Calculated properties

NaH2I (space group P21/m) by N12 (remark: doubtful: it includes the strain energy of another functional's geometry) => formation energy -0.56 eV/atom
CaLi2Br4 (110) surface (space group No. 12), 16.2-Å-thick slab by HISS => electron affinity 2.13 eV
Co3Cu4 (space group R3) by EAM (force field) => shear modulus (Hill average) 60.11 GPa, Young's modulus (Hill average) 156.3 GPa, elastic constant C11 235.2 GPa, elastic constant C12 89.75 GPa, elastic constant C13 67.83 GPa, elastic constant C33 253.1 GPa
Co2AsTe2, tin atom occupying an arsenic lattice site in a sheet, site fraction 1/7 by r²SCAN => density of states within about 0.4 eV of the Fermi level 0.484 states/eV per atom
ZnCuLa2Si2 (space group No. 187) by SevenNet-l3i5 (machine-learned potential) => bulk modulus 75 GPa
HgDy (110) surface (space group No. 221), 5.2-Å-thick slab by PBEsol => magnetic moment 2.33 μB/atom
Cu2LuO4 (space group No. 88) by BEEF-vdW => density of states within about 0.4 eV of the Fermi level 0.363 states/eV per atom, spin polarisation near the Fermi level 37.84 %, largest spin moment on one atom 0.254 μB
ZrCaP2 (space group No. 160) by PET-OMAD-S (machine-learned potential) => bulk modulus 82 GPa